Calculated properties

Crystal	System	Method	Remark	Specific resistance added to the clean boundary's [fΩ m²]	Specific resistance [fΩ m²]	Mean electron reflection probability [%]	Landauer conductance per area [×10¹⁵ S/m²]
F-doped Σ3 (111)[1-10] coherent twin grain boundary of fcc Rh	sitting substitutionally on Rh positions, solute excess counted as 5.33 solute atoms per nm²	LAK + Landauer transport	the same calculation in r2SCAN missed its lab check on pure metals' clean boundaries; may not be converged	0.407	0.475	51.4	1.083
F occupying an interstitial site at the CsCl-type RuAl Σ5 (210)/[001] symmetric tilt grain boundary	2.51 solutes per nm² of boundary	PBEsol + Landauer transport	the same calculation in r2SCAN missed its lab check on pure metals' clean boundaries; the solute changed the boundary's structure; may not be converged	0.17	1.87	71.5	0.3826
O at the (11-21)[1-100] symmetric tilt grain boundary in hcp Ru	interstitial, 2.39 solute atoms per nm²	r²SCAN + Landauer transport	this method missed its lab check on pure metals' clean boundaries	0.163	0.559	46.7	0.8353
N at the Σ3 (112)[1-10] coherent twin boundary in bcc Mo	interstitial impurity, 8.22 impurity atoms per nm²	LAK + Landauer transport	the same calculation in r2SCAN missed its lab check on pure metals' clean boundaries	0.459	1.13	56.4	0.5012